First-principles data

formula; space group; system; functional; minimum Be–O distance at maximum stress among atoms that are neighbors in the unstrained crystal [Å]; maximum Be–O bond length at peak stress (bonds as defined in the unstrained crystal) [Å]
hexagonal BeO; P6_3mc; wurtzite, uniaxial tension along [10-10], all other stress components relaxed; DFT (r2SCAN); 1.63; 1.86